compound & symmetry & case & functional & remark & hole effective mass (harmonic mean over directions) [m0] & observed \\
\hline
YScInN₃ & #156 & - & DFT-PBEsol & doubtful & 0.417 & - \\
hawleyite (CdS) & - & +0.75% biaxial strain in the (110) plane & GLLB-SC & - & 0.382 & unstrained CdS (wurtzite, P63mc): hole mass 0.8 m_e \\
ordered Ba₀.₅Sr₀.₅HfO₃ & #123 & +2% uniaxial strain along [010] & DFT-PBE & doubtful & 1.276 & - \\
LaInO₃ & #156 & - & DFT (LDA) & doubtful & 1.691 & - \\